trigonal InGaNAs(11-20) surface (No. 156), t_film = 3.8 Å
functional: PBE+D3(BJ)
remark: doubtful: it includes the strain energy of another functional's geometry
E_surf: 0.62 J/m2

Mg4P2Se (P4/mmm), Ag substituting for Mg (next to 2 P and 2 Se), 1 in 16
functional: DFT (PBE)
substitution energy: 1.42 eV

trigonal Cd3SSeTe (No. 156), Se_i⁰ defect, 24 atoms per supercell
functional: DFT (PBEsol)
max. displacement of host atoms: 1.073 Å

Zn2PBr (R3m), sheet, 1 layer
functional: DFT (r2SCAN)
remark: doubtful
IP: 4.45 eV

monoclinic HfTiV2O8 (No. 6)
functional: DFT (r2SCAN)
remark: doubtful: it includes the strain energy of another functional's geometry
energy of mixing ΔE_mix (reference states: TiVO4 and HfVO4, both in space group Pmc21): -0.864 meV per atom

orthorhombic Ti4CoAl7 (No. 47)
functional: DFT (LDA)
remark: not the ground state
density of states within about 0.4 eV of the Fermi energy: 0.719 states/eV per atom
largest local magnetic moment (spin contribution): 0.001 μB

rhombohedral CdCl2 (cadmium chloride) (No. 166), freestanding sheet, 4L
functional: LAK
IP: 8.46 eV

monoclinic H4MgCdO4 (No. 12), freestanding sheet, 2L
functional: PBE+D3(BJ)
cleaving energy: 0.57 J/m2

Y3InN4 (R-3m), Zr substituting for Y (site 1 of 2), 1 in 12
functional: LAK
remark: doubtful: it includes the strain energy of another functional's geometry
substitution energy: 0.35 eV

B1 gallium nitride(001) surface, t_film = 12.7 Å
functional: DFT (r2SCAN)
remark: doubtful: it includes the strain energy of another functional's geometry
E_surf: 1.10 J/m2

monoclinic ordered In0.75Al0.25As(010) surface (No. 8), t_film = 4.2 Å
functional: DFT (LDA)
electron affinity χ: 3.89 eV

rhombohedral InAlO3 (No. 161), Si_Al defect, 1-in-8 replacement
functional: DFT (LDA)
lattice parameter along the a axis: 5.119 Å
unit cell dimension c: 13.11 Å
⟨dNN⟩ (dopant site, 6-fold coordination): 1.821 Å
per-atom volume change ΔV/V0: -0.417 %